Calculated properties

Formula & Case & Method & Remark & Result \\
\hline
amorphous indium-gallium oxide (1:5 In:Ga) & O atom (neighbours Ga at 1.82 Å (which has 4 O), Ga at 1.90 Å (4 O), In at 2.14 Å (5 O)), melt-quench model no. 8, without defects, 1 eV smearing, energy calibration from the experimental ZnO peak position & LAK with a full core hole on r2SCAN geometries & not checked against measurements; a learned potential made the glass & O K-edge absorption intensity at the top of peak 1 of 4 (as a cross section) 0.94 Mb; absolute height of the 2nd of 4 peaks in the oxygen K-edge absorption spectrum 1.19 Mb; oxygen K-edge X-ray absorption cross section at peak 3 of 4 0.57 Mb; O K-edge XAS peak cross-section (peak 4 of 4) 0.36 Mb \\
amorphous In₂O₃ & O atom (neighbours In at 2.03 Å (which has 5 O), In at 2.06 Å (6 O), In at 2.12 Å (6 O)), melt-quench model no. 6, without defects, 1 eV smearing, energy calibration from the experimental ZnO peak position & r2SCAN with a full core hole & not checked against measurements; a learned potential made the glass & O K-edge absorption intensity at the top of peak 1 of 5 (as a cross section) 0.72 Mb; absolute height of the 2nd of 5 peaks in the oxygen K-edge absorption spectrum 0.76 Mb; oxygen K-edge X-ray absorption cross section at peak 3 of 5 0.61 Mb; O K-edge XAS peak cross-section (peak 4 of 5) 0.65 Mb; O K-edge XAS peak cross-section (peak 5 of 5) 0.58 Mb \\
melt-quenched amorphous InGaZnO₄ (quench rate 270 K/ps) & mean spectrum of 64 random O atoms, defect-free, 1 eV broadening, energy axis calibrated against the measured ZnO peak & r2SCAN with half a core hole & not checked against measurements; a learned potential made the glass & O K-edge peak absorption cross section (single peak) 0.94 Mb \\
amorphous In-Zn oxide (In:Zn = 1:2) & O atom (neighbours Zn at 1.92 Å (which has 4 O), Zn at 1.93 Å (4 O), In at 2.08 Å (6 O)), defect-free, quenched sample 4, 1 eV broadening, energy scale calibrated to ZnO's measured peak & r2SCAN with a full core hole & not checked against measurements; a learned potential made the glass & O K-edge absorption intensity at the top of peak 1 of 3 (as a cross section) 0.91 Mb; absolute height of the 2nd of 3 peaks in the oxygen K-edge absorption spectrum 0.76 Mb; oxygen K-edge X-ray absorption cross section at peak 3 of 3 0.56 Mb \\
amorphous indium-zinc oxide (2:1 In:Zn) & O atom (neighbours Zn at 1.88 Å (which has 3 O), In at 2.04 Å (6 O), In at 2.13 Å (5 O)), melt-quench model no. 6, without defects, 1 eV smearing, energy calibration from the experimental ZnO peak position & r2SCAN with half a core hole & not checked against measurements; a learned potential made the glass & O K-edge absorption intensity at the top of peak 1 of 3 (as a cross section) 1.14 Mb; absolute height of the 2nd of 3 peaks in the oxygen K-edge absorption spectrum 0.69 Mb; oxygen K-edge X-ray absorption cross section at peak 3 of 3 0.79 Mb \\
amorphous In-Ga oxide (In:Ga = 2:1) & O atom (neighbours Ga at 1.88 Å (which has 4 O), In at 2.09 Å (5 O), In at 2.13 Å (5 O); 2.59 Å from the defect) at an O vacancy (charge +2; the missing O was bonded to 4 In; nearest metals In at 2.1 Å, In at 2.2 Å, In at 2.4 Å, In at 2.7 Å and In at 3.2 Å), 1 eV broadening, energy scale calibrated to ZnO's measured peak & r2SCAN with a full core hole & not checked against measurements; a learned potential made the glass & O K-edge absorption intensity at the top of peak 1 of 5 (as a cross section) 0.96 Mb; absolute height of the 2nd of 5 peaks in the oxygen K-edge absorption spectrum 0.66 Mb; oxygen K-edge X-ray absorption cross section at peak 3 of 5 0.72 Mb; O K-edge XAS peak cross-section (peak 4 of 5) 0.62 Mb; O K-edge XAS peak cross-section (peak 5 of 5) 0.36 Mb \\